DFT results

According to rev-vdW-DF2, Ta3B4 (space group #71) has a nearest-neighbor B-B distance of 1.798 Å, a nearest B–Ta separation of 2.367 Å and a nearest-neighbor Ta-Ta distance of 2.908 Å.

According to rev-vdW-DF2, Mo3B2 (space group #127) has a nearest-neighbor B-B distance of 1.918 Å, a nearest B–Mo separation of 2.358 Å and a nearest-neighbor Mo-Mo distance of 2.725 Å.

At the rev-vdW-DF2 level, Ta2B (space group #140) (remark: has imaginary modes) shows a nearest-neighbor B-B distance of 2.438 Å, a nearest B–Ta separation of 2.474 Å and a nearest-neighbor Ta-Ta distance of 2.733 Å.

At the rev-vdW-DF2 level, Ti3B4 (space group #71) shows a nearest-neighbor B-B distance of 1.764 Å, a nearest B–Ti separation of 2.323 Å and a nearest-neighbor Ti-Ti distance of 2.839 Å.

According to rev-vdW-DF2, Rh2B (space group Pnma) has a nearest-neighbor B-B distance of 3.336 Å, a nearest B–Rh separation of 2.088 Å and a nearest-neighbor Rh-Rh distance of 2.636 Å.

At the rev-vdW-DF2 level, Ni4B3 (space group Pnma) shows a nearest-neighbor B-B distance of 1.782 Å, a nearest B–Ni separation of 2.022 Å and a nearest-neighbor Ni-Ni distance of 2.450 Å.

According to rev-vdW-DF2, beta-SiB3 has a nearest-neighbor B-B distance of 1.718 Å, a nearest B–Si separation of 1.975 Å and a nearest-neighbor Si-Si distance of 2.343 Å.